Calculated properties

According to r2SCAN meta-GGA, a self-supporting film (orientation (100), thickness 1.14 nm) of cubic Rh in No. 225 (6 atomic layers, with 6.9 H atoms/nm² adsorbed in an ordered layer on the top face, 300 K, current along [011], by projection on atomic spheres) has a share of the ballistic conductance (layer 6 from the top) of 17.9 %.

At the r2SCAN meta-GGA level, a free-standing 0.64 nm thick (0001) film of Ru in P63/mmc (3 atomic layers, with 7.9 N atoms/nm² adsorbed in an ordered layer on the top face, 300 K, current along [11-20], by projection on atomic spheres) shows a share of the ballistic conductance (on the adsorbed N) of 3.6 %, a share of the ballistic conductance (layer 1 from the top) of 29.0 %, a share of the ballistic conductance (layer 2 from the top) of 27.2 % and a share of the ballistic conductance (layer 3 from the top) of 40.2 %.

According to r2SCAN meta-GGA, a self-supporting film (orientation (001), thickness 0.84 nm) of orthorhombic NiSi in No. 62 (12 atomic layers, both faces Si-terminated and cut 0.59 Å above the next Ni layer, with 5.9 F atoms/nm² adsorbed in an ordered layer on the top face, 300 K, current along [010], by projection on atomic spheres) has a share of the ballistic conductance (layer 12 from the top, Si) of 5.4 %.

According to r2SCAN meta-GGA, a freestanding 0.75-nm-diameter nanowire oriented along the [111] direction of cubic Ta in No. 229 (7 atoms per repeat, 300 K, current along the wire, by projection on atomic spheres) (remark: magnetic here, unlike the bulk, perhaps spuriously; functionals differ widely on its moments) has a share of the ballistic conductance (on the undercoordinated atoms) of 96.0 %.

At the r2SCAN meta-GGA level, a freestanding 1.65-nm-diameter nanowire oriented along the [110] direction of tetragonal WSi2 in No. 139 (72 atoms per repeat, as W24Si48, 300 K, current along the wire, by projection on atomic spheres) (remark: magnetic here, unlike the bulk, perhaps spuriously; functionals differ widely on its moments; its moments gain little, and may vanish with more k-points; the k-mesh may miscount a channel) shows a share of the ballistic conductance (on the undercoordinated atoms) of 67.0 %.

At the r2SCAN meta-GGA level, a self-supporting film (orientation (110), thickness 1.89 nm) of cubic RhAl in No. 221 (9 atomic layers, 300 K, current along [001], by projection on atomic spheres) shows a share of the ballistic conductance (layer 1 from the top, Al/Rh) of 18.1 %, a share of the ballistic conductance (layer 2 from the top, Al/Rh) of 11.0 %, a share of the ballistic conductance (layer 3 from the top, Al/Rh) of 8.9 %, a share of the ballistic conductance (layer 4 from the top, Al/Rh) of 7.9 % and a share of the ballistic conductance (layer 5 from the top, Al/Rh) of 8.1 %.

According to r2SCAN meta-GGA, a freestanding 1.24-nm-diameter nanowire oriented along the [111] direction of cubic Nb in No. 229 (19 atoms per repeat, 300 K, current along the wire, by projection on atomic spheres) (remark: magnetic here, unlike the bulk, perhaps spuriously; functionals differ widely on its moments) has a share of the ballistic conductance (on the undercoordinated atoms) of 75.0 %.

At the r2SCAN meta-GGA level, a self-supporting film (orientation (0001), thickness 2.39 nm) of hexagonal MoP in No. 187 (15 atomic layers, both faces Mo-terminated, 300 K, current along [11-20], by projection on atomic spheres) shows a share of the ballistic conductance (layer 7 from the top, Mo) of 9.5 % and a share of the ballistic conductance (layer 8 from the top, P) of 0.8 %.